YScN2 (P4/mmm) by PET-MAD-S 1.6 (machine-learned potential) -> lowest q = 0 optical phonon frequency ν_opt (minus sign if imaginary) 36.69 1/cm
MoWS4 (P-6m2), -1% biaxial strain in the (0001) plane by GFN1-xTB (tight binding) (remark: doubtful: it relaxed to a cell whose proportions differ from the given one's by over 8%) -> lowest q = 0 optical phonon frequency ν_opt (minus sign if imaginary) 23.97 1/cm
cubic indium trifluoride (InF3) (Pm-3m, cubic), on the lattice of ScF3 by DFT-PBE (remark: doubtful) -> lowest q = 0 optical phonon frequency ν_opt (minus sign if imaginary) 37.40 1/cm
NiAs-type RhBi (P63/mmc) by DFT-PBEsol (remark: doubtful: differences from other cells or methods may come from unequal k-meshes, smearings or other settings) -> lowest q = 0 optical phonon frequency ν_opt (minus sign if imaginary) 92.91 1/cm
tetragonal ordered PbZr0.5Ti0.5O3 (P4/mmm, tetragonal) by PBE0 -> theoretical E_gap 4.0 eV
NaMn3Fe2O8 (R3m), at 3 GPa by DFT-PBEsol -> volume 10 Å3/atom
rhombohedral Sn3HfO8 (R-3, rhombohedral) by DFT-PBEsol -> volume 12 Å3/atom
tetragonal La2ScAlO6 (P4/mmm, tetragonal) by DFT-r2SCAN -> theoretical E_gap 3.4 eV